compound & symmetry & system & functional & remark & result \\
\hline
HfZrO4 & P-1 & C on O's site, an ordered alloy, on the 2i site with 1 Hf + 2 Zr + 1 O neighbours at a mean 2.20 Å & HSE06 hybrid DFT & a charge may not be stable; the host's gap may be too narrow & transition level above valence band (+3/+2) 3.03 eV; transition level below conduction band (+3/+2) 2.42 eV; transition level above valence band (+2/+1) 3.04 eV; transition level below conduction band (+2/+1) 2.41 eV; transition level above valence band (+1/0) 3.13 eV; transition level below conduction band (+1/0) 2.32 eV \\
low quartz (SiO2) & - & Cr_{Si} & r2SCAN with HSE06 band edges & less sure for a partly filled d or f shell; an unsure finite-size correction; the carriers may be the host's own; a charge may not be stable; the host's gap may be too narrow; this method missed its lab check & transition level above valence band (+2/+1) 0.61 eV; transition level below conduction band (+2/+1) 7.18 eV \\
c-BN & - & Ru_{B} & G₀W₀@r2SCAN + r2SCAN relaxation energies & less sure for a partly filled d or f shell; a charge may not be stable; an unsure finite-size correction; the host's gap may be too narrow; not converged with the cell's size; not checked against measurements & transition level above valence band (+2/+1) 0.24 eV \\
hexagonal La2O3 & - & Au_{i} & DD-RSH-CAM & a lower state may be missing; spin-orbit coupling matters here, and is left out; less sure for a partly filled d or f shell; r2SCAN misplaces the host's 4f levels; the host's gap may be too wide; this method missed its lab check & transition level above valence band (+3/+1) 2.01 eV; transition level below conduction band (+3/+1) 4.28 eV; transition level above valence band (+1/-1) 3.59 eV; transition level below conduction band (+1/-1) 2.69 eV \\
zinc-blende GeSi & F-43m & Ca on Si's site & HSE06 hybrid DFT & not converged with the cell's size; a charge may not be stable & transition level above valence band (0/-1) 0.47 eV; transition level below conduction band (0/-1) 0.62 eV \\
m-HfO2 & - & S_{O}, 3-fold Hf-coordinated O site, mean distance 2.08 Å, total magnetic moment 0 μB for q = +6 and 1 μB for q = +5, metastable configuration for q = +5 & HSE06 hybrid DFT & it has rearranged away from the named sites; the same atoms are lower as another defect; one charge is never the lowest (negative U); an unsure charge correction & transition level above valence band (+6/+5) 2.86 eV; transition level below conduction band (+6/+5) 2.86 eV \\
wurtzite AlN & P6_3mc & Ge_{Al}, charge-state-specific ground-state geometry & HSE06 hybrid DFT & not checked against measurements & transition level above valence band (+1/-1) 4.78 eV; pressure coefficient of the transition level's height above the valence band (+1/-1) 27 meV/GPa; pressure coefficient of the transition level's depth below the conduction band (+1/-1) 17 meV/GPa \\
Se on In's site in free-standing monolayer InSe & - & - & HSE06 hybrid DFT & the defect holds the carrier little better than the perfect sheet does; such values missed their lab check & transition level above valence band (+2/+1) -0.41 eV; transition level below conduction band (+2/+1) 2.68 eV; transition level relative to the vacuum level (+2/+1) -6.85 eV \\
3R-MoS2 & - & Y_{Mo} & HSE06 hybrid DFT & a charge may not be stable; not checked against measurements & transition level above valence band (-2/-3) 1.15 eV; transition level below conduction band (-2/-3) 0.18 eV \\
adatom of S on the S face on free-standing monolayer MoSSe (Janus 2H) & - & - & r2SCAN+rVV10 & such values missed their lab check & transition level above valence band (+1/0) -0.29 eV; transition level below conduction band (+1/0) 1.96 eV; transition level relative to the vacuum level (+1/0) -6.17 eV \\
InGaZnO4 & P2/m & Al on Zn's site next to a vacancy of O, with its cations ordered, on the O site with 3 In + 1 Zn neighbours at a mean 2.12 Å, net spin 0 μB at charge +3 and 1 μB at charge +2 & DD-r2SCAN & one charge is never the lowest (negative U); the pair isn't bound at some charges & transition level above valence band (+3/+2) 3.09 eV; transition level below conduction band (+3/+2) 1.00 eV \\
diamond-cubic Ge & - & Mn_{i} & r2SCAN with HSE06 band edges & an unsure finite-size correction; a lower state may be missing; spin-orbit coupling matters here, and is left out; less sure for a partly filled d or f shell; a charge may not be stable; this method missed its lab check & transition level above valence band (+2/+1) 0.28 eV; transition level below conduction band (+2/+1) 0.48 eV \\